First-principles data

Calculations on ZnCdGaAl3O8 (R3m) (+0.75% biaxial strain in the (0001) plane) with r²SCAN yield a softest optical mode frequency at q = 0 (negative if unstable) of 151.5 1/cm.